RPBE run on B2 RuAl [Pm-3m], S on Ru's site (remark: not checked against measurements) finished: lowest eigenvalue of the elastic dipole tensor (positive for lattice expansion) = 5.0 eV, intermediate eigenvalue of the elastic dipole tensor (positive for lattice expansion) = 5.0 eV, largest eigenvalue of the defect force-dipole tensor (positive when the defect expands the lattice) = 9.2 eV